Computed values

RPA@PBEsol//r2SCAN+rVV10 run on SiMe3Cl adsorbed on α-quartz SiO2(0001) with 9.7 geminal silanols per nm², 0.70 intact molecules per nm² (remark: not checked against measurements) finished: adsorption energy (negative if bound) = -0.25 eV